hexagonal Zr3Pt2AuAl3 in P-62m by DFT-r2SCAN → total DOS at the Fermi energy calculated with SOC 0.45 per eV per atom